Calculated properties

Within transition-state theory on optB88-vdW//r2SCAN+rVV10 (no better than guessing on published processes), the initial uptake of bis(ethylbenzene)molybdenum after the inhibitor trimethoxy(propyl)silane (100 Pa; a full layer wherever it stays) on bare W(110) vs. amorphous Si<sub>3</sub>N<sub>4</sub> (4.3 nm⁻² NH<sub>2</sub>, 4.3 nm⁻² NH) (precursor gas at 10 Pa) (remark: r2SCAN+rVV10 missed its lab check on sticking probabilities; first steps on ideal surfaces, not a film's selectivity; one patch of a glass that a learned potential made; the slab has a lower form; this approach missed its lab check on selectivity) is found to have a log10(R_W(110)/R_Si<sub>3</sub>N<sub>4</sub>) for uptake at 150 °C of -3.8.